DFT results

Task: estimate the DD-PBE0 on HSE06 geometries result for a complex of a zirconium-on-lanthanum substitution and a silicon-on-lanthanum substitution (Zr_La–Si_La) in A-La₂O₃ (charge +1, spin 1/2, about Cs symmetry, nucleus: La with 7 O at 2.37 to 2.72 Å, 5.76 Å from the atom with the most spin, mean of 2 alike) (remark: hardly checked against measurements for such a metal; this charge is never the stable one; the isotropic part lacks core polarization).
Answer: A_iso(¹³⁹La) 7.67 MHz and anisotropic HF constant b of ¹³⁹La (defined by A∥ = a + 2b) 0.29 MHz